Computed values

Task: estimate the r2SCAN meta-GGA result for Cs4K3NaF8 (R-3m, #166).
Answer: basal-plane hole effective mass 12 m_0 and m*_h,∥c 8.7 m_0